Computed values

MgAg2Zn in I-4m2
functional: DFT (r2SCAN)
permittivity at 633 nm (ε1): -17
permittivity at 633 nm (ε2): 14

NiRu2IrAl4 in #166
functional: DFT (r2SCAN)
permittivity at 633 nm (ε1): 2.7
permittivity at 633 nm (ε2): 15

La3Rh2PdIn3 in P-62m
functional: DFT (r2SCAN)
permittivity at 633 nm (ε1): -0.50
permittivity at 633 nm (ε2): 20

Ag3Au2Zn2 in Immm
functional: DFT (r2SCAN)
permittivity at 633 nm (ε1): -16
permittivity at 633 nm (ε2): 9.4